First-principles data

According to PBEsol, intermetallic Mo$_2$PtNi in I4/mmm, No. 139 has a DOS within ~0.2 eV of E$_F$ of 1.006 states/eV per atom, a ⟨v$_F$⟩ of 3.600 10⁵ m/s, a Voigt–Reuss–Hill shear modulus of 116.6 GPa, a VRH-averaged elastic modulus E of 307.3 GPa, a c$_{11}$ of 353.8 GPa and a c$_{12}$ of 281.8 GPa. According to HSE06, Pb2CuAuO4 in P4/mmm has a DOS within ~0.2 eV of E$_F$ of 0.275 states/eV per atom. At the HSE06 level, the iron palladium rhodium germanide FePdRhGe in F$\bar{4}$3m, No. 216 shows a DOS within ~0.2 eV of E$_F$ of 0.592 states/eV per atom, a spin polarization P close to the Fermi level of -33.41 % and a largest on-site spin moment of 3.556 μB. According to rVV10, the tin carbide Sn$_7$C in Cm, No. 8 has a DOS within ~0.2 eV of E$_F$ of 0.272 states/eV per atom. According to HSE06, the strontium gold silicide SrAu$_2$Si$_2$ in I4/mmm, No. 139 has a DOS within ~0.2 eV of E$_F$ of 0.258 states/eV per atom. According to LDA+SOC, the zirconium titanium carbide Zr$_3$TiC in Pm$\bar{3}$m, No. 221 has a DOS within ~0.2 eV of E$_F$ of 1.255 states/eV per atom. At the HSE06 level, intermetallic WAgGa in P4/nmm, No. 129 shows a DOS within ~0.2 eV of E$_F$ of 0.249 states/eV per atom. According to r2SCAN+SOC, Ag4Cu in I4/mmm has a DOS within ~0.2 eV of E$_F$ of 0.263 states/eV per atom. According to r2SCAN, LaCuAs in P63/mmc (on the lattice of LaAgAs) has a DOS within ~0.2 eV of E$_F$ of 0.911 states/eV per atom. At the MS0 level, SrAuCuSi2 in I-4m2 (+1.6% uniaxial strain along [001]) shows a DOS within ~0.2 eV of E$_F$ of 0.294 states/eV per atom, a strain-induced change in total energy of 1.790 meV per atom and a uniaxial normal stress (compression negative) of 2.198 GPa. At the LDA level, the barium calcium copper silicide BaCaCu$_4$Si$_4$ in Cmmm, No. 65 (on the lattice of BaCaAu4Si4) shows a DOS within ~0.2 eV of E$_F$ of 0.396 states/eV per atom. According to PBEsol, intermetallic Nb$_3$In in Cmmm, No. 65 has a DOS within ~0.2 eV of E$_F$ of 0.959 states/eV per atom, a directionally averaged bare plasma frequency of 5.842 eV, a (ρλ)_avg over directions of 7.854 10⁻¹⁶ Ω m² and a total-energy difference E − E_P4/mmm of 67.36 meV per atom. At the WC level, intermetallic HfAg$_2$In in F$\bar{4}$3m, No. 216 shows a DOS within ~0.2 eV of E$_F$ of 0.503 states/eV per atom and a ⟨v$_F$⟩ of 4.894 10⁵ m/s. At the rVV10 level, A15 V3Ga in Pm-3n shows a DOS within ~0.2 eV of E$_F$ of 1.871 states/eV per atom. According to BLYP, the titanium tantalum zirconium nitride Ti$_2$TaZrN$_4$ in I4/mmm, No. 139 has a DOS within ~0.2 eV of E$_F$ of 0.475 states/eV per atom. According to HISS, intermetallic Ta$_2$Nb$_2$Pt in Cm, No. 8 (+3.6% uniaxial strain along [010]) has a DOS within ~0.2 eV of E$_F$ of 0.571 states/eV per atom, a strain-induced change in total energy of 11.42 meV per atom and a uniaxial normal stress (compression negative) of 6.027 GPa. At the HSE06 level, In$_2$B$_3$As$_3$Sb$_2$ in Imm2, No. 44 (at 16 GPa) shows a DOS within ~0.2 eV of E$_F$ of 0.298 states/eV per atom. At the HSE06 level, LaAuAl3 in I4mm shows a DOS within ~0.2 eV of E$_F$ of 0.210 states/eV per atom. At the HSE06 level, intermetallic IrRh$_2$Zn in I4/mmm, No. 139 shows a DOS within ~0.2 eV of E$_F$ of 0.458 states/eV per atom and a ⟨v$_F$⟩ of 5.198 10⁵ m/s. At the r2SCAN-L level, intermetallic FeGaPb in F$\bar{4}$3m, No. 216 (remark: not the ground state) shows a DOS within ~0.2 eV of E$_F$ of 0.597 states/eV per atom, a ⟨v$_F$⟩ of 6.215 10⁵ m/s, a spin polarization P close to the Fermi level of -32.04 % and a largest on-site spin moment of 2.217 μB. At the r2SCAN+rVV10 level, ReNiB2 in Amm2 shows a DOS within ~0.2 eV of E$_F$ of 0.288 states/eV per atom and a ⟨v$_F$⟩ of 4.103 10⁵ m/s. At the SOGGA level, the niobium vanadium nitride Nb$_2$VN$_3$ in Amm2, No. 38 shows a DOS within ~0.2 eV of E$_F$ of 0.165 states/eV per atom. At the SG4 level, NiAs-type PtSn in P6$_3$/mmc, No. 194 (+0.75% biaxial strain in the (0001) plane) shows a DOS within ~0.2 eV of E$_F$ of 0.364 states/eV per atom, a ⟨v$_F$⟩ of 9.893 10⁵ m/s, a strain-induced change in total energy of 2.082 meV per atom and an average in-plane stress (tensile positive) of 2.050 GPa. According to LAK, intermetallic Y$_3$Ru$_2$Ni in P4/mmm, No. 123 (remark: doubtful) has a DOS within ~0.2 eV of E$_F$ of 0.424 states/eV per atom. According to PBEsol, intermetallic NbZrW in Imma, No. 74 (on the lattice of NbVW) has a DOS within ~0.2 eV of E$_F$ of 0.764 states/eV per atom, a directionally averaged bare plasma frequency of 4.838 eV and a (ρλ)_avg over directions of 10.27 10⁻¹⁶ Ω m². According to HSE06, intermetallic VIr in Pm$\bar{3}$m, No. 221 has a DOS within ~0.2 eV of E$_F$ of 0.571 states/eV per atom, a spin polarization P close to the Fermi level of 87.27 % and a largest on-site spin moment of 1.631 μB. According to WC, intermetallic Ti$_2$Rh$_2$Co$_3$Ni in Fmmm, No. 69 has a DOS within ~0.2 eV of E$_F$ of 1.133 states/eV per atom. According to rev-vdW-DF2, L11 PtPd has a DOS within ~0.2 eV of E$_F$ of 1.947 states/eV per atom and a ⟨v$_F$⟩ of 3.394 10⁵ m/s. At the LDA level, intermetallic TiCu$_2$Al in P4/mmm, No. 123 shows a DOS within ~0.2 eV of E$_F$ of 0.815 states/eV per atom and a ⟨v$_F$⟩ of 3.257 10⁵ m/s. At the HSE06 level, the cerium iron germanide CeFeGe$_3$ in I4mm, No. 107 (at 7.5 GPa) shows a DOS within ~0.2 eV of E$_F$ of 0.342 states/eV per atom. According to WC, LaAgGa6 in P4/mmm has a DOS within ~0.2 eV of E$_F$ of 0.248 states/eV per atom. According to HSE06, the calcium copper germanide CaCuGe in P$\bar{6}$m2, No. 187 (on the lattice of SrCuGe) has a DOS within ~0.2 eV of E$_F$ of 0.430 states/eV per atom and a ⟨v$_F$⟩ of 6.929 10⁵ m/s.